Computed values

MnMoTeO6 in #18 / r2SCAN+U+rVV10 / shear modulus 32 GPa / Young's modulus of elasticity 83 GPa
HfBeSi in #194 / r2SCAN / shear modulus 127 GPa / Young's modulus of elasticity 298 GPa